HfSiO4 in I41/amd, interstitial As, in the lowest form on its migration path by DFT-HSE06 (remark: a rival form or path lies close; not checked against measurements) → relaxation volume (charge +3, Fermi level at the valence band top) 17.7 Å³, relaxation volume (charge +3, Fermi level at the conduction band bottom) 29.5 Å³